First-principles data

formula  space group  method  calculated gap between filled and empty levels [eV]
tetragonal Zr4CoAg  P4/mcc  DFT (LDA)  0.000